r²SCAN gives Mg2MoInO6 (R3) a lattice parameter a of 5.222 Å and a lattice constant c of 14.08 Å. r²SCAN predicts that SrCa₂Zn₂ (C2/m) has a lattice parameter a of 4.427 Å, a unit cell dimension b of 16.60 Å and a lattice constant c of 4.331 Å.